Simulation summary

1. KCrS2 [R3m], neutral S vacancy (site 2 of 2), 28-atom cell: PBEsol+DMFT largest local d moment surviving at long times in the paramagnet 3.693 μ_B, maximum equal-time d-shell moment 3.838 μ_B
2. Mn$_2$Ga$_2$Sn (10$\bar{1}$0) surface [P$\bar{3}$m1, trigonal], 7.5 Å film: PBEsol+DMFT largest local d moment surviving at long times in the paramagnet 3.641 μ_B, maximum equal-time d-shell moment 3.751 μ_B